{"compound": "ordered Mg₀.₂₅Cd₀.₂₅Zn₀.₅S", "space_group": "P4̄2m, no. 111", "method": "HSE06+BSE", "real part of the complex refractive index at 589 nm with excitonic effects": 2.571}
{"compound": "intermetallic Mo₂IrZn", "space_group": "P4/mmm, no. 123", "system": "on the lattice of Fe2IrZn", "method": "LDA", "density of states within about 0.2 eV of the Fermi energy [states/eV per atom]": 0.728, "mean Fermi velocity ⟨vF⟩ [10⁵ m/s]": 4.365}
{"compound": "CaSn2Ge2", "space_group": "C2/m", "method": "r2SCAN", "cell length a [Å]": 7.967, "lattice parameter b [Å]": 4.920, "c [Å]": 6.725, "ρ [g/cm³]": 5.326, "mean nearest-neighbour distance [Å]": 2.836, "average distance from Sn to its 4 nearest neighbors [Å]": 2.818}
{"compound": "calcium hafnium nitride CaHfN₂", "space_group": "R3̄m, no. 166", "method": "PET-MAD-S 1.6 (machine-learned potential)", "lowest zone-centre optic mode frequency (negative when imaginary) [cm^-1]": 149.2}
{"compound": "ordered Cd₀.₂Zn₀.₈S₀.₆Te₀.₄", "space_group": "R3m, no. 160", "system": "at 2 GPa", "method": "Stillinger-Weber (force field)", "cell volume per atom [Å³ per atom]": 23.7}
{"compound": "intermetallic Pd₃Ga", "space_group": "Pm3̄m, no. 221", "method": "MACE-MPA-0 (machine-learned potential)", "remark": "without LO-TO splitting", "maximum zone-center phonon frequency (no LO-TO splitting) [cm^-1]": 199}
{"compound": "GeC", "space_group": "P6̄m2, no. 187", "system": "-1% biaxial strain in the (0001) plane", "method": "PBEsol", "computed lowest direct band-gap energy E_dir [eV]": 1.573}
{"compound": "scandium gallium aluminum nitride ScGaAlN₃", "space_group": "Imm2, no. 44", "method": "MACE-MPA-0 (machine-learned potential)", "Hill shear modulus [GPa]": 106.5, "aggregate Young's modulus Y (VRH) [GPa]": 274.1, "isotropic Poisson ratio (VRH)": 0.286, "speed of sound (longitudinal, polycrystalline) [km/s]": 8.358, "speed of sound (shear waves, polycrystal) [km/s]": 4.575, "Debye temperature from elastic constants [K]": 705.3}
{"compound": "GaAl2N2P", "space_group": "P3m1", "system": "-2.25% uniaxial strain along [11-20], other dimensions held", "method": "PBEsol", "remark": "doubtful", "Drude plasma energy ħω_p averaged over directions [eV]": 2.611}
{"compound": "Hf2SnS2Se4", "space_group": "P3m1", "method": "optB86b-vdW", "cell volume per atom [Å³ per atom]": 24.3}
{"compound": "ordered Sr₀.₅Ca₀.₅In₂O₄", "space_group": "F4̄3m, no. 216", "system": "on the lattice of SrCaSc4O8", "method": "r2SCAN", "lowest zone-centre optic mode frequency (negative when imaginary) [cm^-1]": 85.63, "orientationally averaged electronic relative permittivity εr,∞": 3.689, "long-wavelength refractive index n∞ averaged over polarisation directions": 1.921, "optical anisotropy Δn (ne − no)": 0.000}
{"compound": "calcium magnesium rhodium oxide CaMgRh₂O₂", "space_group": "Fmmm, no. 69", "method": "HISS", "cell volume per atom [Å³ per atom]": 14.3}
{"compound": "intermetallic SrPdIn", "space_group": "P6̄m2, no. 187", "method": "HSE06", "density of states within about 0.2 eV of the Fermi energy [states/eV per atom]": 0.568, "mean Fermi velocity ⟨vF⟩ [10⁵ m/s]": 6.599}
{"compound": "Ti₄CN", "space_group": "I4̄m2, no. 119", "method": "OFR2", "density of states within about 0.2 eV of the Fermi energy [states/eV per atom]": 0.509}
{"compound": "BeGePAs", "space_group": "I2₁2₁2₁, no. 24", "method": "PBEsol", "cell volume per atom [Å³ per atom]": 18.4}
{"compound": "ScLaOTe₂", "space_group": "P4/nmm, no. 129", "method": "r2SCAN", "E_f [eV per atom]": -2.32}
{"compound": "In4RhCu", "space_group": "I422", "method": "HSEsol", "density of states within about 0.2 eV of the Fermi energy [states/eV per atom]": 0.321}
{"compound": "scandium oxide ScO₂", "space_group": "C2/m, no. 12", "system": "+3% uniaxial strain along [100], other dimensions held", "method": "r2SCAN", "remark": "without LO-TO splitting", "maximum zone-center phonon frequency (no LO-TO splitting) [cm^-1]": 930}
{"compound": "ordered MgS₀.₂Se₀.₂Te₀.₆", "space_group": "R3m, no. 160", "method": "PBEsol", "E_f [eV per atom]": -0.98}
{"compound": "PbSi₃CGe₃", "space_group": "Pmm2, no. 25", "method": "LDA", "remark": "without LO-TO splitting", "maximum zone-center phonon frequency (no LO-TO splitting) [cm^-1]": 755}
{"compound": "RbGaGeBr6", "space_group": "P312", "method": "PBEsol", "cell volume per atom [Å³ per atom]": 34.8}
{"compound": "intermetallic Nb₂W₃Ta₄", "space_group": "P3̄m1, no. 164", "method": "optB88-vdW", "remark": "doubtful: it includes the strain energy of another functional's geometry", "E_f [eV per atom]": -0.06}
{"compound": "Cd₅BeS₄Se₂", "space_group": "Cm, no. 8", "method": "optB88-vdW", "remark": "doubtful: it includes the strain energy of another functional's geometry", "E_f [eV per atom]": -0.70}
{"compound": "wolframite TaInO₄", "space_group": "P2/c, no. 13", "system": "+1% biaxial strain in the (001) plane", "method": "HSE06", "lowest zone-centre optic mode frequency (negative when imaginary) [cm^-1]": 107.2}